TASK predicts that near-interfacial V_O defect containing 2 added H atoms, a-La2O3 on a-SiO2 (within non-crystalline SiO2, 6.0 Å from interface no. 1) (remark: one site in one model; a metastable level in HSE06; the passivant doesn't stay bonded at the defect; the defect moves or rebonds away from this site; includes a wider rearrangement of the stack; its rebonding leaves an atom further out short of a bond; an unsure charge correction; the same calculation in HSE06 missed its lab check) has a transition level above valence band of amorphous La2O3 (+4/+3) of 0.34 eV.

HSE06 hybrid DFT gives oxygen vacancy near the a-La2O3/a-HfO2 interface (d = 2.2 Å from interface 2 into a-HfO2, local coordination 4 × Hf) (remark: one site in one model; a metastable level; this method missed its lab check) a transition level above valence band of amorphous La2O3 (+1/0) of 3.22 eV, a transition level below conduction band of amorphous La2O3 (+1/0) of 1.50 eV, a transition level above valence band of amorphous HfO2 (+1/0) of 3.97 eV and a transition level below conduction band of amorphous HfO2 (+1/0) of 1.59 eV.